Computed values

| formula | symmetry | case | theory | remark | specific surface energy [J/m²] |
|---|---|---|---|---|---|
| FeB4 (iron tetraboride) | Pnnm | (001) facet, 7.5 Å film | SevenNet-l3i5 (machine-learned potential) | - | 3.1 |
| LiCaGaAs2 | P3m1 | (11-20) facet, 8.3 Å film | GGA-PBEsol | - | 0.6 |
| AuCuSn8 | C222 | (100) facet, 6.4 Å film | GGA-PBEsol | - | 0.5 |
| Ga2InPAs2 | I-4m2 | (100) facet, 6.1 Å film | PBE+D3(BJ) | doubtful: it includes the strain energy of another functional's geometry | 0.9 |
| zincblende aluminum arsenide | - | (110) facet, 22.3 Å film | LAK | doubtful: it includes the strain energy of another functional's geometry | 0.9 |
| SnGeSTe | Cm | (010) facet, 4.2 Å film | PET-MAD-S 1.6 (machine-learned potential) | - | 0.2 |
| MoN (molybdenum mononitride) | P63/mmc | (10-10) facet, 7.4 Å film | BLYP | doubtful: it includes the strain energy of another functional's geometry | 1.6 |
| TaNbC | P3m1 | (11-20) facet, 4.7 Å film | PET-OMAD-S (machine-learned potential) | - | 3.3 |